When HfO<sub>2</sub> (polar orthorhombic, No. 29) doped with La and P on 3.12% and 3.12% of the cation sites respectively (fully relaxed, single Hf<sub>30</sub>LaPO<sub>64</sub> SQS) is calculated with DFT (PBEsol), the orientationally averaged static dielectric constant, clamped cell is 23.5, the clamped static relative permittivity along a (long axis) is 20.4, the static dielectric tensor component ε<sub>22</sub> at constant strain is 25.7 and the κ along the polar axis c (static, fixed strain) is 24.5.
When orthorhombic Pca2_1 ZrO<sub>2</sub> with Y and Gd on 3.12% and 3.12% of the cation sites and compensating V_O on 1.56% of the O sites (fully relaxed, single Zr<sub>30</sub>YGdO<sub>63</sub> SQS) is calculated with HSE06 hybrid DFT, the orientationally averaged static dielectric constant, clamped cell is 25.1, the clamped static relative permittivity along a (long axis) is 21.0, the static dielectric tensor component ε<sub>22</sub> at constant strain is 26.4 and the κ along the polar axis c (static, fixed strain) is 28.0.
We ran DFT-LDA on Zr-alloyed RP Sr<sub>4</sub>Ti<sub>3</sub>O<sub>10</sub> (2 Ti → Zr per 2 f.u.) (lowest-energy arrangement found, stress-free, space group P21/c, axes of the ideal Ruddlesden-Popper cell with a ≤ b, single domain at 0 K, clamped strain) (remark: the same calculation in r2SCAN+rVV10 missed its lab check; the Ruddlesden-Popper cell can't hold tilts that may lower it; functionals disagree over twofold along one direction) and found that its average static permittivity ⟨ε<sub>s</sub>⟩ is 94.3, its static dielectric constant ε<sub>0</sub> in the a direction is 128, its static permittivity in the b direction is 128 and its static dielectric tensor component ε<sub>cc</sub> is 26.7.
We ran DFT-LDA on tetragonal (P42/nmc) Hf0.75Zr0.25O2 with Mg on 6.25% of the cation sites and compensating vacancies on 3.12% of the O sites (stress-free, one quasi-random Hf23Zr7Mg2O62 cell) (remark: the same calculation in r2SCAN+rVV10 missed its lab check; the tetragonal cell is distorted, and is tetragonal only on average) and found that its orientationally averaged static dielectric constant, clamped cell is 28.8, its smallest principal component of the clamped static dielectric tensor is 20.8, its intermediate principal value of the clamped static dielectric tensor is 29.6 and its greatest principal value of the static relative permittivity tensor at zero strain change is 35.9.
We ran DFT-LDA on rutile TiO<sub>2</sub> with 1 Ti replaced by La and 1 interstitial lithium in a supercell of 16 formula units (most stable configuration found, fully relaxed cell, P1 symmetry, parent rutile axes a ≤ b, monodomain response at 0 K and fixed strain) (remark: the same calculation in r2SCAN+rVV10 missed its lab check; the rutile cell is partly reconstructed; the rutile cell can't hold a distortion that may lower it; undoped rutile TiO2 comes out much too soft) and found that its average static permittivity ⟨ε<sub>s</sub>⟩ is 129, its static dielectric constant ε<sub>0</sub> in the a direction is 96.9, its static permittivity in the b direction is 93.7 and its static dielectric tensor component ε<sub>cc</sub> is 196.
When HfO<sub>2</sub> (polar orthorhombic, No. 29) doped with Ba and Ta on 3.12% and 6.25% of the cation sites respectively (fully relaxed, single Hf<sub>29</sub>Ta<sub>2</sub>BaO<sub>64</sub> SQS) is calculated with r2SCAN+rVV10, the orientationally averaged static dielectric constant, clamped cell is 22.5, the clamped static relative permittivity along a (long axis) is 20.2, the static dielectric tensor component ε<sub>22</sub> at constant strain is 25.0 and the κ along the polar axis c (static, fixed strain) is 22.5.
We ran DFT (PBEsol) on a (100) superlattice of anatase TiO2 and GeO2 (3 and 1 cation planes in turn, stress-free, space group Pmma, the ideal anatase cell's axes, single domain at 0 K and fixed strain) (remark: the same calculation in r2SCAN+rVV10 missed its lab check) and found that its average static permittivity ⟨ε<sub>s</sub>⟩ is 32.9, its cross-plane static dielectric constant κ is 34.3, its static dielectric constant ε<sub>0</sub> in the a direction is 34.3, its static permittivity in the b direction is 42.6 and its static dielectric tensor component ε<sub>cc</sub> is 21.7.
We ran r2SCAN meta-GGA on monoclinic (P21/c) Hf0.25Zr0.75O2 with Sr on 6.25% of the cation sites and compensating vacancies on 3.12% of the O sites (stress-free, one quasi-random Zr23Hf7Sr2O62 cell) and found that its orientationally averaged static dielectric constant, clamped cell is 19.7, its smallest principal component of the clamped static dielectric tensor is 16.5, its intermediate principal value of the clamped static dielectric tensor is 21.0 and its greatest principal value of the static relative permittivity tensor at zero strain change is 21.7.
We ran HSE06 hybrid DFT on Pca21 HfO<sub>2</sub> with Se replacing 6.25% of the anions (supercell of Hf<sub>32</sub>O<sub>60</sub>Se<sub>4</sub>, σ<sub>ij</sub> = 0 for all components) and found that its orientationally averaged static dielectric constant, clamped cell is 24.0, its clamped static relative permittivity along a (long axis) is 23.0, its static dielectric tensor component ε<sub>22</sub> at constant strain is 23.9 and its κ along the polar axis c (static, fixed strain) is 25.2.
When orthorhombic Pca2_1 HfO<sub>2</sub> with La and Y on 3.12% and 3.12% of the cation sites and compensating V_O on 1.56% of the O sites (fully relaxed, single Hf<sub>30</sub>LaYO<sub>63</sub> SQS) is calculated with r2SCAN meta-GGA, the orientationally averaged static dielectric constant, clamped cell is 22.1, the clamped static relative permittivity along a (long axis) is 19.9, the static dielectric tensor component ε<sub>22</sub> at constant strain is 23.3 and the κ along the polar axis c (static, fixed strain) is 23.2.
When Ca/Zr co-doped SrTiO<sub>3</sub> perovskite (4 Ca replacing Sr and 4 Zr replacing Ti per 8 f.u.) (constant-strain, single-domain values at 0 K for one stress-free quasirandom P1 structure, pseudocubic axes ordered a ≤ b ≤ c) is calculated with r2SCAN+rVV10 with PBEsol's Born charges and ε∞ (remark: this method missed its lab check; the perovskite cell's tilts and polarity may come from its cation order; the cell is polar, so this may be a frozen ferroelectric's response; omits the quantum motion that keeps real SrTiO3 non-polar), the average static permittivity ⟨ε<sub>s</sub>⟩ is 71.0, the static dielectric constant ε<sub>0</sub> in the a direction is 106, the static permittivity in the b direction is 53.7 and the static dielectric tensor component ε<sub>cc</sub> is 53.5.
We ran r2SCAN meta-GGA on polar orthorhombic (Pca21) Hf<sub>0.5</sub>Zr<sub>0.5</sub>O<sub>2</sub> with Sc on 3.12% of the cation sites and F on 1.56% of the anion sites (fully relaxed, single Zr<sub>16</sub>Hf<sub>15</sub>ScO<sub>63</sub>F SQS) and found that its orientationally averaged static dielectric constant, clamped cell is 23.4, its clamped static relative permittivity along a (long axis) is 20.4, its static dielectric tensor component ε<sub>22</sub> at constant strain is 25.2 and its κ along the polar axis c (static, fixed strain) is 24.6.
We ran DFT-LDA on perovskite CaTiO3 with 4 Na for Ca and 4 Ta for Ti in 8 formula units (one quasi-random cell, stress-free, space group P1, pseudocubic axes a ≤ b ≤ c, single domain at 0 K and fixed strain) (remark: the same calculation in r2SCAN+rVV10 missed its lab check; the perovskite cell's tilts and polarity may come from its cation order; the cell is polar, so this may be a frozen ferroelectric's response; r2SCAN+rVV10 overestimates undoped CaTiO3's permittivity) and found that its average static permittivity ⟨ε<sub>s</sub>⟩ is 83.1, its static dielectric constant ε<sub>0</sub> in the a direction is 90.9, its static permittivity in the b direction is 83.8 and its static dielectric tensor component ε<sub>cc</sub> is 74.5.
When tetragonal (P42/nmc) ZrO2 with Ba on 3.12% of the cation sites and Mo on 3.12% of the cation sites (stress-free, one quasi-random Zr30BaMoO64 cell) is calculated with DFT (PBEsol) (remark: the same calculation in r2SCAN+rVV10 missed its lab check), the orientationally averaged static dielectric constant, clamped cell is 45.4, the smallest principal component of the clamped static dielectric tensor is 22.5, the intermediate principal value of the clamped static dielectric tensor is 51.9 and the greatest principal value of the static relative permittivity tensor at zero strain change is 61.8.
When rutile TiO2 with 1 B for Ti and 1 interstitial H in 16 formula units (lowest arrangement found, stress-free, space group P1, the ideal rutile cell's axes a ≤ b, single domain at 0 K and fixed strain) is calculated with DFT (PBEsol) (remark: the same calculation in r2SCAN+rVV10 missed its lab check; the rutile cell can't hold a distortion that may lower it; the cell is polar, so this may be a frozen ferroelectric's response; undoped rutile TiO2 comes out much too soft), the average static permittivity ⟨ε<sub>s</sub>⟩ is 184, the static dielectric constant ε<sub>0</sub> in the a direction is 144, the static permittivity in the b direction is 163 and the static dielectric tensor component ε<sub>cc</sub> is 245.
When the tetragonal polymorph of HfO<sub>2</sub> (P42/nmc) with 3.12% of its cation sites taken by Ca and 3.12% by W (fully relaxed, single Hf<sub>30</sub>CaWO<sub>64</sub> SQS) is calculated with r2SCAN+rVV10 (remark: this method missed its lab check; the tetragonal cell is distorted, and is tetragonal only on average; linear only in small fields), the orientationally averaged static dielectric constant, clamped cell is 55.8, the smallest principal component of the clamped static dielectric tensor is 19.3, the intermediate principal value of the clamped static dielectric tensor is 52.2 and the greatest principal value of the static relative permittivity tensor at zero strain change is 96.1.